Simulation summary

## PdTe2 [P-3m1]
DFT-LDA results
N(E) within ~0.2 eV of E_F: 0.499 states/eV per atom

## Pb2TiSnO6(010) [Amm2, orthorhombic], 12.0 Å thick
DFT (PBE) results
theoretical minimum vertical band gap: 2.189 eV

## KTlTiF6 [P3m1, trigonal]
DFT (PBE) results
remark: doubtful: it includes the strain energy of another functional's geometry
enthalpy of mixing ΔH_mix from the P-3m1 end members K2TiF6 and Tl2TiF6: 3.734 meV per atom

## AlSe [C2/m], sheet, 2 layers
rev-vdW-DF2 results
electron effective mass: 0.38 m₀

## CoFe, thin (110)-oriented layer, with a thickness of about 10 Å
DFT (PBE) results
total magnetic moment per atom: 2.24 μB/atom

## SrCd2Sb2 [P-3m1], (11-20) surface, 9.6 Å film
DFT (PBEsol) results
EA: 3.14 eV

## CoAgAl2, thin (110)-oriented layer, film thickness ~8 Å, plane indexed on the ordered lattice, Sn replacing the outermost Al atoms
DFT (PBEsol) results
theoretical energy band gap: 0.00 eV

## SrAlSn [P6_3/mmc, hexagonal]
r2SCAN meta-GGA results
N(E) within ~0.4 eV of E_F: 0.209 states/eV per atom

## GeIn2Te4, point defect Cl_Te (6-fold site) in a sheet, 25% Cl doping
MS2 results
remark: doubtful
E_vac − E_F: 4.37 eV

## rock-salt yttrium phosphide [Fm-3m, cubic]
WC results
theoretical energy band gap: 0.00 eV
expt.: band gap = 1.0 eV

## quartz (silica) [P3_221, trigonal], point defect N_O, 1 out of 18
DFT (PBE) results
total spin magnetic moment of the cell: 1 μB

## TlGaPAs(11-20) [R3m, rhombohedral], 8.3 Å thick
DFT-LDA results
ionization energy: 5.13 eV